Calculated properties

Q: What does HSE06 give for a Cu substitutional in diamond (C) (charge 0, spin 3/2, about Td symmetry, nucleus: C with 4 C at 1.53 to 1.54 Å, 5.05 Å from the atom with the most spin, mean of 12 alike)?
A: The principal ¹³C hyperfine value (smallest in size) is 1.01 MHz, the principal ¹³C hyperfine value (middle in size) is 1.13 MHz, the principal ¹³C hyperfine value (largest in size) is 2.32 MHz and the core-polarization part of the isotropic ¹³C hyperfine coupling is -0.28 MHz.

Task: estimate the HSE06 result for the P–vacancy complex (P_Si–V_Si) in 4H-CSi [P63mc, no. 186] (4H polytype, charge 0, spin 3/2, on the hexagonal site of Si and the quasi-cubic site of Si, about Cs symmetry, nucleus: C with 3 Si at 1.83 to 1.84 Å, with the most spin).
Answer: principal ¹³C hyperfine value (smallest in size) 21.4 MHz, principal ¹³C hyperfine value (middle in size) 21.5 MHz, principal ¹³C hyperfine value (largest in size) 80.5 MHz and core-polarization part of the isotropic ¹³C hyperfine coupling -22.6 MHz